First-principles data

Formula & System & Theory & Remark & O-H distance in the transition state (breaking bond) [Å] & H-Cl distance in the transition state (forming bond) [Å] & Magnitude of the transition state's imaginary frequency (rigid slab) [cm-1] & Net Bader charge on the adsorbate in the transition state [e] & Zero-point correction to the forward barrier [eV] \\
\hline
reaction of adsorbed HCOOH with adsorbed Cl to give adsorbed HCOO and adsorbed HCl on Ru(0001) pre-covered with 5.9 Cl atoms per nm² & 1.02 nm² cell & rev-vdW-DF2 & the saddle is mainly another motion than the bond's breaking & 1.67 & 1.33 & 24 & -0.58 & -0.08 \\